CrCuF₆ [R3̄, rhombohedral] by r2SCAN+U → FM stabilisation energy against the most favourable competing order -136 meV per magnetic atom